Calculated properties

An F atom (in HF, which has no bond to the surface; bonded to H; accepting 2 H bonds from O, donating an H bond to O) of reacted F2 (split into F (on O) and HF (with H from the slab, with no bond to the surface)) on hydroxylated (0001) surface of α-Al2O3 with a bridging OH density of 15.3 nm⁻² (surface coverage 0.73 nm⁻²) was studied in r2SCAN ΔSCF on r2SCAN+rVV10 geometries (remark: not checked against measurements; other products may be lower), where its core-level F 1s binding-energy shift (relative to F bonded to F in gaseous F2) equals -7.02 eV, its initial-state part of the F 1s shift (relative to F bonded to F in gaseous F2) equals -5.31 eV and its final-state (screening) part of the F 1s shift (relative to F bonded to F in gaseous F2) equals -1.71 eV.
Within r2SCAN ΔSCF, a Sn–F defect pair (Sn_Hf–F_i) in monoclinic hafnia in No. 14 (charge -1, atom: F with 3 Hf at 2.13 to 2.66 Å and 7 O at 2.26 to 2.71 Å, part of the defect) (remark: such values missed their lab check, which had only other elements) is found to have a core-level F 1s binding-energy shift (relative to F on O's site at charge +1) of -2.35 eV, an initial-state part of the F 1s shift (relative to F on O's site at charge +1) of -2.15 eV and a final-state (screening) part of the F 1s shift (relative to F on O's site at charge +1) of -0.20 eV.
Within PBEsol ΔSCF on r2SCAN+rVV10 geometries, an F atom (in CHF2; bonded to C; one of 2 alike) of reacted CF2 (turned into CHF2 (with H from the slab, on Si)) on Si(110):H with a single H on every topmost Si atom (surface coverage 0.80 nm⁻²) (remark: not checked against measurements; other products may be lower) is found to have a core-level F 1s binding-energy shift (relative to F bonded to C in gaseous CF2) of -4.36 eV.
Within PBEsol ΔSCF on r2SCAN geometries, a F–Zr defect pair (F_O–Zr_Si) in alpha-quartz silicon dioxide in No. 154 (charge +1, atom: F with 1 Si at 1.59 Å, part of the defect) (remark: such values missed their lab check, which had only other elements) is found to have a core-level F 1s binding-energy shift (relative to F on O's site at charge +1) of -3.12 eV.
Within PBEsol ΔSCF on r2SCAN+rVV10 geometries, an F atom (bonded to 2 Ru of the surface) of reacted SF6 (split into F3S (with no bond to the surface) and 3 × F (on Ru)) on Ru(0001) slab with an ordered (2×2) overlayer of O adatoms in threefold hcp positions (¼ monolayer) (surface coverage 0.99 nm⁻²) (remark: not checked against measurements; other products may be lower) is found to have a core-level F 1s binding-energy shift (relative to F bonded to S in gaseous SF6, after adding the adsorbate-free surface's work function) of -6.43 eV.
An F atom (bonded to 3 Mo of the surface) of the adsorbed product of the step WF6 → WF5* + F* on clean Mo(110) surface (surface coverage 0.89 nm⁻²) was studied in r2SCAN ΔSCF on r2SCAN+rVV10 geometries (remark: not checked against measurements; the product may have lower forms), where its core-level F 1s binding-energy shift (relative to F bonded to W in gaseous WF6, after adding the adsorbate-free surface's work function) equals -4.11 eV, its initial-state part of the F 1s shift (relative to F bonded to W in gaseous WF6, after adding the adsorbate-free surface's work function) equals -0.88 eV and its final-state (screening) part of the F 1s shift (relative to F bonded to W in gaseous WF6, after adding the adsorbate-free surface's work function) equals -3.23 eV.
Within HSE06 ΔSCF on r2SCAN geometries, a F–Na defect pair (F_O–Na_Zn) in zinc(II) oxide (charge 0, atom: F with 3 Zn at 2.10 to 2.13 Å and 1 Na at 2.19 Å, part of the defect) (remark: such values missed their lab check, which had only other elements) is found to have a core-level F 1s binding-energy shift (relative to F on O's site at charge +1) of -0.42 eV.
An F atom (bonded to Ir of the surface) of adsorbed atomic F on clean Ir(111) surface (surface coverage 0.98 nm⁻²) was studied in PBEsol ΔSCF on r2SCAN+rVV10 geometries (remark: not checked against measurements), where its core-level F 1s binding-energy shift (relative to F bonded to H in gaseous HF, after adding the adsorbate-free surface's work function) equals -6.71 eV.
An F atom (bonded to Ti of the surface; one of 2 alike) of reacted MoF6 (split into F4Mo (on Si and Ti) and 2 × F (on Ti)) on pristine C54 TiSi2(001) (surface coverage 0.64 nm⁻²) was studied in PBEsol ΔSCF on r2SCAN+rVV10 geometries (remark: not checked against measurements; the thin slab distorts; the surface is metastable, as it has a lower form; other products may be lower), where its core-level F 1s binding-energy shift (relative to F bonded to Mo in gaseous MoF6, after adding the adsorbate-free surface's work function) equals -5.57 eV.
An F atom (in F3S, which has no bond to the surface; bonded to S; one of 3 alike) of reacted SF6 (split into F3S (with no bond to the surface) and 3 × F (on Cu)) on clean Cu(111) surface (surface coverage 1.14 nm⁻²) was studied in RPBE ΔSCF on r2SCAN+rVV10 geometries (remark: not checked against measurements; other products may be lower; a charge-transfer final state, so the main line may lie higher), where its core-level F 1s binding-energy shift (relative to F bonded to S in gaseous SF6, after adding the adsorbate-free surface's work function) equals -2.65 eV.
Within PBEsol ΔSCF on r2SCAN+rVV10 geometries, an F atom (in F5Mo; bonded to Mo; F-Mo 1.88 Å; one of 4 alike) of reacted MoF6 (split into F5Mo (on N) and F (on Si)) on amorphous Si3N4 with 4.3 NH2 and 4.3 NH per nm² (coverage 0.86 per nm²) (remark: not checked against measurements; one small patch, and a learned potential made the glass; the surface is metastable, as it has a lower form; other products may be lower) is found to have a core-level F 1s binding-energy shift (relative to F bonded to Mo in gaseous MoF6) of -4.31 eV.
Within PBEsol ΔSCF on r2SCAN geometries, an O–F defect pair (O_N–F_i) in gallium(III) nitride (charge 0, atom: F with 5 Ga at 1.89 to 2.42 Å, 1 O at 2.22 Å and 4 N at 2.38 to 2.45 Å, part of the defect) (remark: such values missed their lab check, which had only other elements) is found to have a core-level F 1s binding-energy shift (relative to F on N's site at charge +2) of -2.68 eV.
An F atom (bonded to C; one of 2 alike) of intact adsorbed CF2 on amorphous InGaZnO4 with 6.9 OH groups/nm² (surface coverage 0.86 nm⁻²) was studied in r2SCAN ΔSCF on r2SCAN+rVV10 geometries (remark: not checked against measurements; one small patch, and a learned potential made the glass; the surface is metastable, as it has a lower form; a bond of the surface opens), where its core-level F 1s binding-energy shift (relative to F bonded to C in gaseous CF2) equals -4.19 eV, its initial-state part of the F 1s shift (relative to F bonded to C in gaseous CF2) equals -2.34 eV and its final-state (screening) part of the F 1s shift (relative to F bonded to C in gaseous CF2) equals -1.85 eV.
Within PBEsol ΔSCF on r2SCAN+rVV10 geometries, an F atom (bonded to Ti of the surface) of reacted ClF3 (split into Cl (on Ti), 2 × F (on Ti) and HF (with H from the slab, with no bond to the surface)) on TiN(111) with a complete O monolayer at the would-be N positions and 1/3 ML of H bound to O (surface coverage 1.08 nm⁻²) (remark: not checked against measurements; an idealized termination; other products may be lower) is found to have a core-level F 1s binding-energy shift (relative to F bonded to Cl in gaseous ClF3, the mean over its unlike such atoms, after adding the adsorbate-free surface's work function) of -5.79 eV.
Within r2SCAN ΔSCF, F on C's site in 4H-SiC in P63mc (4H polytype, charge -1, on the C site with 4 Si at 1.88 to 1.90 Å, atom: F with 1 Si at 1.63 Å, part of the defect) (remark: such values missed their lab check, which had only other elements) is found to have a core-level F 1s binding-energy shift (relative to F on C's site at charge +1) of -1.88 eV, an initial-state part of the F 1s shift (relative to F on C's site at charge +1) of -1.93 eV and a final-state (screening) part of the F 1s shift (relative to F on C's site at charge +1) of 0.05 eV.
An F atom (bonded to Ta of the surface; one of 2 alike) of reacted F2 (split into 2 × F (on Ta)) on structurally distorted (100)-oriented cubic TaN with a bare surface (surface coverage 0.65 nm⁻²) was studied in r2SCAN ΔSCF on r2SCAN+rVV10 geometries (remark: not checked against measurements; the thin slab distorts; the surface is metastable, as it has a lower form; the slab is probably too thin, so it may be 0.4 eV off; other products may be lower), where its core-level F 1s binding-energy shift (relative to F bonded to F in gaseous F2, after adding the adsorbate-free surface's work function) equals -9.25 eV, its initial-state part of the F 1s shift (relative to F bonded to F in gaseous F2, after adding the adsorbate-free surface's work function) equals -4.97 eV and its final-state (screening) part of the F 1s shift (relative to F bonded to F in gaseous F2, after adding the adsorbate-free surface's work function) equals -4.28 eV.